Simulation summary

When cubic TaGe (space group F-43m) is calculated with RPBE (remark: without LO-TO splitting), the highest Γ-point phonon frequency is 228 cm^-1.
We ran PBE on orthorhombic GaInAsSb (space group Pmm2) (+2.4% (001) biaxial strain) and found that its strain energy is 7.097 meV atom⁻¹ and its average in-plane stress (tensile positive) is 1.569 GPa.
We ran vdW-DF-cx on tetragonal Cu2NF (space group P-4m2) and found that its cell volume per atom is 11.6 Å³ per atom.
We ran PBEsol on trigonal ordered Ge0.125Si0.875C (space group P3m1) (uniaxial [0001] strain of +2%, laterally clamped) and found that its directionally averaged hole effective mass (harmonic mean) is 0.597 mₑ, its strain energy is 6.733 meV atom⁻¹ and its uniaxial stress (+ tensile, − compressive) is 10.18 GPa.
We ran revPBE on trigonal Sn2AuPd (space group P-3m1) and found that its DOS within ~0.2 eV of EF is 0.370 states/eV per atom and its average vF is 9.280 10⁵ m/s.
When tetragonal Nb2SrCaO6 (space group P4/mmm) is calculated with PBE, the calculated band gap Eg is 0.00 eV.
We ran PBEsol on ScInO3 (space group P63/mmc) (remark: without LO-TO splitting) and found that its highest Γ-point phonon frequency is 634 cm^-1.
When monoclinic Pt3CoGe2Si2 (space group Pm) is calculated with PBE, the mean distance d_avg of the 10 nearest atoms from the Pt site is 2.710 Å.
When Mn4CoVO8 (space group P-1) is calculated with PBE+U, the cell volume per atom is 11.8 Å³ per atom.
We ran LDA on orthorhombic WZrN2 (space group Pmm2) and found that its cell volume per atom is 10.7 Å³ per atom.
We ran HSE06@PBE on BaSr2O3 (space group P-3m1) and found that its calculated direct gap Eg,dir is 4.301 eV.
We ran rev-vdW-DF2 on Ti2OTeCl2 (space group Pmm2) (on the lattice of Cr2OTeCl2) and found that its DOS within ~0.2 eV of EF is 0.686 states/eV per atom, its spin polarization around the Fermi energy is 31.94 % and its largest atomic spin magnetic moment is 0.585 μ_B.
We ran PBEsol on AlN (aluminum nitride) (pressure: 12 GPa) and found that its electron effective mass m* is 0.31 mₑ.
When monoclinic Si2GeO6 (space group C2) is calculated with PET-OMat-S (machine-learned potential), the cell volume per atom is 13.6 Å³ per atom.
We ran MACE-MPA-0 (machine-learned potential) on hexagonal BiInCo4 (space group P-6m2) (remark: without LO-TO splitting) and found that its highest Γ-point phonon frequency is 230 cm^-1.
When orthorhombic NbTaO5 (space group Pmn21) (-1.5% (010) biaxial strain) is calculated with PBEsol, the distance from Nb to its farthest first-shell neighbor is 2.183 Å and the out-of-plane strain normal to (010) is 0.976 %.